Task: estimate the DFT (PBEsol) result for InGaNSb [R3m, no. 160] (ε_biax = -1% in the (0001) plane).
Answer: lattice strain Δd/d0 of the (0001) planes 0.726 %

Task: estimate the DFT (PBE) result for KSr2AsI2 [P-6m2, no. 187].
Answer: orientationally averaged effective hole mass (harmonic average) 1.055 mₑ, polycrystalline shear modulus in the Voigt-Reuss-Hill approximation 12.53 GPa, Young's modulus E in the Hill approximation 31.54 GPa, C11 40.05 GPa and C12 16.81 GPa

Q: What does r2SCAN meta-GGA give for Al7P4As3 [Cm, no. 8] (remark: doubtful: it includes the strain energy of another functional's geometry)?
A: The ΔEf is -0.70 eV atom⁻¹.

Q: What does LAK give for LaBiAl2O6 [P4/nbm, no. 125]?
A: The electron effective mass is 0.59 mₑ.

Q: What does PBE+D3(BJ) give for WS2 [P-3m1, no. 164]?
A: The density of states N(E) averaged over approximately EF ± 0.2 eV is 0.390 states/eV per atom, the polycrystalline shear modulus in the Voigt-Reuss-Hill approximation is 41.21 GPa, the Young's modulus E in the Hill approximation is 99.87 GPa, the C11 is 205.6 GPa, the C12 is 9.25 GPa and the C13 is 32.24 GPa.
In the lab, WS2 (P63/mmc) shows a Young's modulus of 302.4 GPa (monolayer).

Task: estimate the DFT (PBEsol) result for Ba2YNbO6 [Fm-3m, no. 225] (biaxially strained by +2% in the (111) plane, cell otherwise fixed) (remark: doubtful: the result may have an error that comes from the set-up or the analysis).
Answer: orientationally averaged effective hole mass (harmonic average) 1.494 mₑ

Q: What does DFT (PBE) give for Nb3Si5C4Ge4 [Pm, no. 6] (remark: doubtful: it includes the strain energy of another functional's geometry)?
A: The ΔEf is 0.14 eV atom⁻¹.

Q: What does AM05 give for RbKCu2 [Fm-3m, no. 225] (pressure: 2 GPa)?
A: The average volume per atom is 27.7 Å^3/atom.

Task: estimate the HSEsol result for CaMg7Si4 [P-43m, no. 215].
Answer: calculated lowest direct band-gap energy E_dir 0.777 eV

Q: What does mBJ give for Cd2TeSe [P-4m2, no. 115] (ε_biax = -3.6% in the (110) plane)?
A: The electron effective mass is 0.15 mₑ.

Task: estimate the DFT (PBE) result for YAlO3 [R-3] (remark: doubtful).
Answer: electron effective mass 0.58 mₑ

Task: estimate the DFT (PBE) result for TiNbN2 [P2/m, no. 10].
Answer: density of states N(E) averaged over approximately EF ± 0.4 eV 0.444 states/eV per atom